Calculated properties

## CuGa2AsS2 in I-4m2, F on S's site, in the growth that favours it most
r²SCAN with HSE06 band edges results
remark: further charges may be stable
formation energy with Fermi level in mid gap: 1.52 eV

## ZnAu2F8 in P2_1/c, gold self-interstitial
DD-RSH-CAM results
transition level above valence band (+2/+1): 2.79 eV
transition level below conduction band (+2/+1): 4.33 eV
transition level above valence band (+1/-1): 5.17 eV
transition level below conduction band (+1/-1): 1.95 eV

## SrCuScSe3 in P21/m, Ni on Sc's site, in the growth that favours it most
r²SCAN with HSE06 band edges results
remark: further charges may be stable
formation energy with Fermi level at valence band top (charge -1): 1.23 eV
formation energy with Fermi level at valence band top (charge -2): 2.89 eV
formation energy with Fermi level at valence band top (charge -3): 4.51 eV

## V5As3 in I4/mcm, (110) face, terminated by half a layer of As, with 2 V beneath
r²SCAN results
work function: 4.6 eV